Computed values

## TlYS₂ (thallium yttrium sulfide) [R3̄m]
PET-OMAD-S (machine-learned potential) results
bulk modulus: 50 GPa

## GeO₂ [I4₁/amd]
WC+SOC results
calculated smallest direct gap: 2.874 eV
measured: GeO2 (rutile, P42/mnm): band gap = 4.68 eV

## Al₄PN₃ [R3m]
PBEsol results
volume: 12 Å³/atom

## hcp Hf [P63/mmc], +2.25% shear strain between [1-100] and [11-20]
r2SCAN results
density of states within about 0.2 eV of the Fermi level: 0.680 states/eV per atom
Drude plasma energy (mean over directions): 4.244 eV
resistivity times mean free path, ρλ (mean over directions): 14.31 10⁻¹⁶ Ω m²
energy relative to the unstrained cell: 2.223 meV/atom
shear stress: 1.416 GPa

## TiCuCoAl intermetallic [P4mm]
PET-OMat-S (machine-learned potential) results
bulk modulus: 137 GPa

## NaNbS2 [P63/mmc]
PET-OMAD-S (machine-learned potential) results
elastic constant C44: 42.08 GPa
Poisson's ratio (Hill average): 0.246
longitudinal speed of sound in a polycrystal: 5.733 km/s
transverse speed of sound in a polycrystal: 3.329 km/s
elastic Debye temperature: 423.3 K

## AgCuSn [F-43m], on the lattice of AgCuAl
PBEsol results
electron-phonon coupling constant λ: 0.266
electrons' mean free path at 300 K: 20.81 nm

## AuAg₂In intermetallic [P3m1]
r2SCAN results
remark: doubtful
mean Fermi velocity: 11.96 10⁵ m/s